At the DFT-r2SCAN level, rhombohedral NbTiCd2O6 (R-3, #148) shows a net moment of 0.00 μB per atom. At the r²SCAN+U level, orthorhombic PtCuGe2O7 (Cmmm, #65) shows a volume of 10.1 Å³ per atom. According to HSE06 with spin-orbit coupling, monoclinic Ge4AsTe4 (Cm, #8) has an overall share of the conduction edge's spins on one axis in HSE06 of 51 %, a valley splitting of the valence edge in HSE06 of 175 meV and an excess of the least direct gap over the band gap with spin-orbit coupling in HSE06 of 0.29 eV. At the strained cells' levels (r²SCAN, without spin-orbit coupling) level, Mg3HgAs16 (C2) (temperature: 300, bands: hse06, carriers: holes, doping: 19) shows a holes' deformation potential of 2.9 eV.